First-principles data

Within r2SCANh, fergusonite LaNbO4 (C2/c) is found to have a −ΔE$_{rxn}$ with Si(s) of 1.35 eV per Si atom.